Calculated properties

formula	space group	theory	remark	result
Pb2LaNbO6	I4/m, #87	GGA-PBEsol	-	direction-averaged hole mass mh (harmonic mean) 0.646 m_0
Cu3TaSe3Te	R3m, #160	GGA-PBEsol	-	bulk modulus B0 40 GPa
ZrRu4Ga3	P4/mmm	HSE	-	formation enthalpy -0.64 eV atom⁻¹
RbHgF	P4/nmm	PBEsol+D3	doubtful: it relaxed to a cell whose proportions differ from the given one's by over 8%; without LO-TO splitting	ω_max(Γ) 215 cm⁻¹